Computed values

PBEsol on HSE06 geometries predicts that Os_Ti in antiferrodistortive STO (charge +2, spin 1, about C1 symmetry, nucleus: Sr with 12 O at 2.66 to 2.88 Å, 3.42 Å from the atom with the most spin, mean of 2 alike) (remark: some of the distortion may be the host's own) has a ⁸⁷Sr QCC (eQV_zz/h) of 10.2 MHz and a Voronoi spin population of the atom of 0.003 electrons.